Ba9Pd (P21/m) | r²SCAN | V/N: 60.4 Å^3/atom
ZnS2O7 (P21) | GGA-PBE | crystal density: 2.85 g/cm^3 | ΔE vs. competing phases: -24 meV per atom | cohesive energy (E_coh): 4.19 eV/atom
Li2ZrI6 (R-3) | HSE06+D3 | V/N: 31.6 Å^3/atom
CaNi2Sn2 (No. 11) | GGA-PBE | crystal density: 6.48 g/cm^3 | ΔE vs. competing phases: 8 meV per atom | cohesive energy (E_coh): 3.95 eV/atom | DOS(EF): 0.57 per eV per atom